DFT results

Crystal; Symmetry; Theory; Average QTAIM atomic volume of Y [Å³]; Average QTAIM atomic volume of Mg [Å³]; Average QTAIM atomic volume of Al [Å³]
tetragonal Y₄MgAl₃; #123; r²SCAN; 18.8; 14.8; 34.4